Simulation summary

formula & symmetry & method & unit-cell edge length a [angstrom] & cell parameter along the c axis [angstrom] & density [g/cm³] & average nearest-neighbor distance ⟨d$_{NN}$⟩ [angstrom] & average distance d$_{avg}$ from Ru to the 4 nearest atoms [angstrom] \\
\hline
PdRuSi & P$\bar{6}$2m, No. 189 & PBEsol & 6.242 & 3.671 & 9.475 & 2.406 & 2.397 \\